Computed values

Q: What does DFT (PBEsol) give for NiRh2 (Immm)?
A: The Hill-averaged Poisson ratio is 0.293, the longitudinal sound speed in the polycrystalline material is 6.208 km/s, the transverse elastic wave velocity in the polycrystal is 3.362 km/s and the Debye temperature from elastic constants is 480.7 K.